{"formula": "intermetallic Ta₅Ru₆Sn", "sg": "P2/m", "xc": "r²SCAN", "volume [Å³ per atom]": 16}
{"formula": "Zn2Al", "sg": "P-3m1", "xc": "r²SCAN", "unscreened plasma energy of free electrons [eV]": 9.76, "least unscreened plasma energy over polarisations [eV]": 9.68, "lowest plasmon [eV]": 13.62, "plasmonic quality −ε1/ε2 at 633 nm": 1.4, "sunlight absorbed by an opaque piece [%]": 13, "daylight through a 10 nm film [%]": 11}
{"formula": "intermetallic LiPdPtGa", "sg": "I4̄m2", "xc": "r²SCAN", "electrons per atom (filled shells, Pd 4d)": 9.4, "band centre from the Fermi level (filled shells, Pd 4d) [eV]": -3.37, "electrons per atom (filled shells, Pt 5d)": 9.1, "band centre from the Fermi level (filled shells, Pt 5d) [eV]": -3.48, "electrons per atom (filled shells, Ga 4s)": 1.2, "band centre from the Fermi level (filled shells, Ga 4s) [eV]": -7.34}
{"formula": "C16H12N2O5Zn", "sg": "P21", "xc": "r2SCAN+rVV10", "electrons per atom (filled shells, C 2p)": 2.7, "band centre from the valence band top (filled shells, C 2p) [eV]": -5.00, "electrons per atom (filled shells, O 2p)": 4.8, "band centre from the valence band top (filled shells, O 2p) [eV]": -3.09}